DFT results

surface reaction CH3CH2I_ads → CH3CHI_ads + H_ads on Rh(111) with 9.9 × 10¹⁴ cm⁻² of preadsorbed CO, slab cell with a surface area of 1.01 nm² by harmonic transition-state theory on optB88-vdW//rev-vdW-DF2 (remark: the same calculation in rev-vdW-DF2 missed its lab check on clean surfaces' barriers; the layer rearranges into a higher form than its reference, and a lower one may exist; an adsorbed state may be short-lived) -> log10 of the backward rate constant in site⁻¹ s⁻¹ at 300 °C and unit coverages 9.6
reaction Co(CH3CH(CH3)NCHCNCH(CH3)CH3)* → Co* + CH3CH(CH3)NCHCNCH(CH3)CH3* on Co/Si-terminated CoSi(100) precovered with 12.8 Si per nm², slab cell with a surface area of 1.56 nm² by harmonic transition-state theory on RPBE//rev-vdW-DF2 (remark: the surface itself rearranges; the layer rearranges into a higher form than its reference, and a lower one may exist; the path may rise further; only an estimate, as no saddle converged) -> log10 of the backward rate constant in site⁻¹ s⁻¹ at 300 °C and unit coverages -3.6
step Si2H6* → SiH3SiH2* + H* on hfac-precovered Ir(211) (1.6 hfac/nm²), 1.82 nm² cell, hfac: hexafluoroacetylacetonate by harmonic transition-state theory on rev-vdW-DF2 (remark: this method missed its lab check on clean surfaces' barriers; a bond is so stretched that an adsorbate may be little more than its pieces) -> log10 of the backward rate constant in site⁻¹ s⁻¹ at 300 °C and unit coverages -13.4
the reaction MoF3* → MoF2* + F* on Si-terminated hexagonal MoSi2(10-11) by harmonic transition-state theory on rev-vdW-DF2 (remark: this method missed its lab check on barriers; the saddle has no imaginary mode on a rigid slab; the path may not begin at the reactant's pose) -> log10 of the backward rate constant in site⁻¹ s⁻¹ at 300 °C and unit coverages 7.6
bond scission step Al(CH3)2Cl* → Al(CH3)2* + Cl* on the Al/Co-terminated (110) facet of CoAl decorated with Al adatoms at 14.3 nm⁻², slab cell with a surface area of 0.91 nm² by harmonic transition-state theory on optB88-vdW//rev-vdW-DF2 (remark: the same calculation in rev-vdW-DF2 missed its lab check on clean surfaces' barriers; an adsorbed state may be short-lived; further bonds break past the saddle) -> log10 of the backward rate constant in site⁻¹ s⁻¹ at 300 °C and unit coverages 11.0
the reaction SiH3CH3* → SiH2CH3* + H* on Si-terminated Mo3Si(110) precovered with 7.4 CH3 per nm², 1.35 nm² cell by harmonic transition-state theory on r2SCAN+rVV10//rev-vdW-DF2 (remark: the same calculation in rev-vdW-DF2 missed its lab check on clean surfaces' barriers; the layer rearranges into a lower form than its reference; the layer has a lower arrangement that the search missed; the layer rearranges into a higher form than its reference, and a lower one may exist) -> log10 of the backward rate constant in site⁻¹ s⁻¹ at 300 °C and unit coverages 7.1
elementary step N2H4* → NH2NH* + H* on C2H5-covered Ru(10-15) with 5.9 preadsorbed C2H5 per nm², 1.35 nm² cell by harmonic transition-state theory on rev-vdW-DF2 (remark: this method missed its lab check on clean surfaces' barriers; the layer rearranges into a lower form than its reference; the layer rearranges into a higher form than its reference, and a lower one may exist; the layer has a lower arrangement that the search missed; the barrier may be too high, as the path starts above the reactants' lowest state; the search may have missed a lower arrangement of the layer) -> log10 of the backward rate constant in site⁻¹ s⁻¹ at 300 °C and unit coverages 1.1
dissociation of adsorbed Si2H6 into SiH3SiH2* and H* on Si-terminated WSi2(112) (tetragonal phase) bearing 4.8 CH3 per nm², slab cell with a surface area of 1.24 nm² by harmonic transition-state theory on optB88-vdW//rev-vdW-DF2 (remark: the same calculation in rev-vdW-DF2 missed its lab check on clean surfaces' barriers; the layer rearranges into a higher form than its reference, and a lower one may exist) -> log10 of the backward rate constant in site⁻¹ s⁻¹ at 300 °C and unit coverages 8.2
reaction SiH2Cl2* → SiHCl2* + H* on Ni-terminated δ-Ni2Si(100) (b < a < c) with 22.9 Ni per nm² preadsorbed, slab cell with a surface area of 1.05 nm² by harmonic transition-state theory on optB88-vdW//rev-vdW-DF2 (remark: the same calculation in rev-vdW-DF2 missed its lab check on clean surfaces' barriers; the saddle is mainly another motion than the bond's breaking) -> log10 of the backward rate constant in site⁻¹ s⁻¹ at 300 °C and unit coverages -3.5, base-10 logarithm of the reactive sticking coefficient at 300 °C 0.0
N2H4* dissociation to NH2NH* + H* on F/Mo(321) with 10.8 F atoms/nm², slab cell with a surface area of 1.11 nm² by harmonic transition-state theory on rev-vdW-DF2 (remark: this method missed its lab check on clean surfaces' barriers) -> log10 of the backward rate constant in site⁻¹ s⁻¹ at 300 °C and unit coverages 3.3
SiH3SiH* dissociation to SiH3* and SiH* on the mixed Ni/Si termination of NiSi(010) (b < a < c setting) by harmonic transition-state theory on r2SCAN+rVV10//rev-vdW-DF2 (remark: the same calculation in rev-vdW-DF2 missed its lab check on barriers; a pose with a barely broken bond is lower; the saddle has no imaginary mode on a rigid slab; the saddle is mainly another motion than the bond's breaking) -> log10 of the backward rate constant in site⁻¹ s⁻¹ at 300 °C and unit coverages 7.6
decomposition of SiH2I2* to SiH2I* + I* over silicon-terminated CoSi2(111) with preadsorbed cobalt (5.4 atoms/nm²), slab cell with a surface area of 1.12 nm² by harmonic transition-state theory on rev-vdW-DF2 (remark: this method missed its lab check on clean surfaces' barriers; the saddle has no imaginary mode on a rigid slab; the barrier may be too low, as DFT didn't follow the whole path; an earlier saddle may be higher) -> log10 of the backward rate constant in site⁻¹ s⁻¹ at 300 °C and unit coverages -1.1, base-10 logarithm of the reactive sticking coefficient at 300 °C 0.0
surface reaction Mo(NH)(PF3)4(ads) → Mo(PF3)4(ads) + NH(ads) on Mo/N-terminated β-Mo2N(001) by harmonic transition-state theory on r2SCAN+rVV10//rev-vdW-DF2 (remark: the same calculation in rev-vdW-DF2 missed its lab check on barriers; further bonds break past the saddle) -> log10 of the backward rate constant in site⁻¹ s⁻¹ at 300 °C and unit coverages 6.9